Calculated properties

Compound	Symmetry	System	Functional	Remark	Result
LaGaSeS	#6	-	PBEsol	-	formation energy from the elements -1.45 eV per atom
Cu2GaAl2	#164	-	HSE06	-	theoretical Eg 0.00 eV
MoWS6	P4cc	-	TM	doubtful: it includes the strain energy of another functional's geometry	formation energy referenced to the P4/ncc phases of WS3 and MoS3 -0.451 meV atom⁻¹
Cd3HgSn4S4	Cm	+2% uniaxial strain along [001]	PBEsol	-	a-axis lattice constant 11.96 angstrom; cell length b 7.893 angstrom; unit cell dimension c 7.371 angstrom; mass per unit volume 6.493 g cm⁻³; average nearest-neighbor distance ⟨dNN⟩ 2.678 angstrom; distance from cadmium to the closest atom in its first coordination shell 2.726 angstrom
BeCd3S3Se	#156	at 1 GPa	PBEsol	doubtful	static k value 10.0
ScMn2Si2	#139	-	TM	-	magnetic moment per atom 0.73 Bohr magnetons per atom
HfZr2VN4	Pmmm	-	SevenNet-l3i5 (machine-learned potential)	-	isotropic shear modulus μ (Hill approximation) 104.7 GPa; VRH-averaged elastic modulus E 274.2 GPa; polycrystalline Poisson's ratio ν (Hill average) 0.310; polycrystalline longitudinal elastic wave velocity vl 6.688 km s⁻¹; isotropic aggregate VS 3.509 km s⁻¹; θD from elastic constants 518.7 K
CrMn2Pd	Fm-3m	-	r²SCAN	-	mass per unit volume 7.165 g cm⁻³; average nearest-neighbor distance ⟨dNN⟩ 2.723 angstrom; a-axis lattice constant 6.289 angstrom; average distance from the Pd site to its 8 nearest neighbors 2.723 angstrom